Simulation summary

Formula & Symmetry & System & Theory & Theoretical lowest direct band-gap energy E_dir [eV] \\
\hline
trigonal CdAs2O6 & P-31m, no. 162 & +0.75% (0001) biaxial strain & HSE06@PBE & 4.084 \\